Calculated properties

[rVV10] Ca2 Cd1 I6 [No. 12], neutral iodine monovacancy (next to 2 Ca and 1 Cd), 27 atoms per supercell (remark: doubtful): total spin magnetic moment of the cell = 0.500 μB, maximum site-projected spin moment = 0.154 μB
[PBEsol] As1 Co4 Sb3 [No. 25], neutral arsenic interstitial, 32-atom simulation cell, with respect to the elemental phases (remark: doubtful: a label or description may not fit the structure that was computed): formation enthalpy = 2.57 eV
[r2SCAN] Cd2 In1 Li1 Te4 [No. 121], magnesium substituting for indium, 1/4 substitution: ΔE_sub = 0.03 eV
[HSE06@PBE] ilmenite-type zinc metastannate, (0001) face, 18.7 Å thin film: conduction band minimum below the vacuum level = 4.66 eV
[SevenNet-l3i5 (machine-learned potential)] TaFe2Sn [Fm-3m], Sb substituting for Sn, 1 in 8 (remark: not the ground state): ΔE_sub = 0.46 eV
[HSE06] B2 Mo1 Ni1 [No. 62], (001) face, 4.5 Å thin film (remark: doubtful: it includes the strain energy of another functional's geometry): surface formation energy = 2.31 J m⁻²
[GW (G0W0@HSE06)] ilmenite-type LiNbO3 [R-3], Te substituting for Nb, 1 in 8: calculated maximum bandgap in the neighbourhood of the Fermi energy = 3.059 eV, calculated ε(lowest unoccupied) − ε(highest occupied) = 1.886 eV [experiment: undoped LiNbO3 (trigonal, R3c): band gap = 4.2 eV (single crystal)]
[HSE06] Mg2Au3Bi [P4/mmm], (110) surface, 9.4 Å film (remark: doubtful: it includes the strain energy of another functional's geometry): surface formation energy = 0.62 J m⁻²
[PBEsol] In2Ga2S3Se3 [R3], neutral S vacancy, 40-atom cell: mean radial displacement of the defect's first coordination shell (positive outward) = 0.373 angstrom, maximum host-atom displacement = 0.590 angstrom
[LDA] CoGa2Al6 [P-62m], (10-10) surface, 5.9 Å film (remark: doubtful: it includes the strain energy of another functional's geometry): surface formation energy = 1.12 J m⁻²
[r2SCAN] Co3 Pd1 Ti4 [No. 166], (11-20) face, 8.5 Å thin film (remark: doubtful): mean density of states in a window of roughly ±0.2 eV centred on E_F = 0.832 states/eV per atom, spin polarisation near the Fermi level = 5.82 %, maximum site-projected spin moment = 1.538 μB
[r2SCAN+rVV10] Ag4CdGe2S7 [Cc], Cl substituting for S (site 6 of 7), 1 in 14: ΔE_sub = 0.19 eV
[LDA] Co1 Pt1 Se4 [No. 10], nanosheet, 1-layer: formation energy = -0.13 eV per atom
[PBEsol] Pt2 Se6 Sn1, lead substituting for tin in a sheet, 1/4 substitution: VBM depth below vacuum = 5.80 eV
[MACE-MPA-0 (machine-learned potential)] Al2 In3 P1 Sb4 [No. 160], germanium substituting for antimony (site 2 of 4), 1/16 substitution: ΔE_sub = 0.38 eV
[r2SCAN+D3(BJ)] Ga2 Se1 Te1, neutral gallium-on-tellurium antisite defect in a sheet, 32 atoms per supercell (remark: doubtful): VBM depth below vacuum = 4.98 eV
[LDA] Ti2HgCl4 [P-1], Br substituting for Cl (site 2 of 2), 1 in 16 (remark: doubtful: it includes the strain energy of another functional's geometry): ΔE_sub = 0.53 eV
[TM] Ga2 In2 S5 Se1 [No. 5], neutral sulfur monovacancy (site 1 of 3), 30-atom simulation cell, with respect to the elemental phases (remark: doubtful: it includes the strain energy of another functional's geometry): formation enthalpy = 1.53 eV
[HSE06] hcp Co [P63/mmc], Ge substituting for Co, 6.25% Ge: mean density of states in a window of roughly ±0.4 eV centred on E_F = 0.278 states/eV per atom, spin polarisation near the Fermi level = -25.56 %, total spin magnetic moment of the cell = 28.57 μB, maximum site-projected spin moment = 2.046 μB
[rev-vdW-DF2] Pb3 S5 Zn2 [No. 12], (010) face, 4.1 Å thin film: VBM depth below vacuum = 5.52 eV
[HSE06] Sc4 Se1 Te4 [No. 12], (110) face, 11.3 Å thin film: calculated band gap = 0.00 eV
[LDA] Au4 In1 Zn3 [No. 123], neutral zinc monovacancy (site 1 of 3), 32-atom simulation cell, with respect to the elemental phases (remark: doubtful: it includes the strain energy of another functional's geometry): formation enthalpy = 1.40 eV
[HSE12s] YMn2PN [Cmcm]: calculated band gap = 0.00 eV
[rVV10] Sb4 Te7 Y1 [No. 164], neutral tellurium monovacancy (site 1 of 4), 36 atoms per supercell: mean density of states in a window of roughly ±0.4 eV centred on E_F = 0.369 states/eV per atom
[TASK] Bi1 Zr1 [No. 198]: mean density of states in a window of roughly ±0.4 eV centred on E_F = 0.420 states/eV per atom
[r2SCAN] Ge1 Hf1 Ni1 [No. 216], (110) face, 6.1 Å thin film: WF = 4.21 eV
[vdW-DF-C09] Cd1 S2 Sn1 [No. 123], gallium substituting for tin, 1/8 substitution: ΔE_sub = 0.06 eV
[HSE06] Ca1 In2 Pd4, slab cut parallel to the (100) plane, approximately 12 Å thick, indexed in the ordered unit cell, with Mg on the outermost Ca sites: mean density of states in a window of roughly ±0.2 eV centred on E_F = 0.316 states/eV per atom
[HISS+SOC] Au3Cu2, (001) film, about 13 Å thick ({111} on the underlying tetragonal axes), with Zn for the outermost Au: mean density of states in a window of roughly ±0.2 eV centred on E_F = 0.214 states/eV per atom
[r2SCAN+D3(BJ)-ATM] Ga1 In1 Sn2 [No. 123], cadmium substituting for gallium, 1/8 substitution (remark: doubtful: the cells may differ in a second way, such as a distortion that only some of them made, so their differences needn't come from the stated change): mean density of states in a window of roughly ±0.4 eV centred on E_F = 0.443 states/eV per atom
[HSE12+SOC] Pb3 S1 Se3 Sn1 [No. 8]: calculated smallest direct gap = 0.482 eV
[HSE06+D3(BJ)] Ni2 P1 Te2 [No. 194]: mean density of states in a window of roughly ±0.4 eV centred on E_F = 0.407 states/eV per atom